DFT results

Compound  Case  Theory  Remark  Infrared intensity (per cell, summed over both in-plane directions) [km/mol]
α-quartz SiO2(10-10) with a vicinal silanol density of 7.6 nm⁻²  band of the Si-O stretch of OH bonded to Si (the lower in wavenumber of 2 such; 5 modes per cell), 1.3 nm² cell  DFT (PBEsol)  not checked against measurements; rough, from few k-points  1700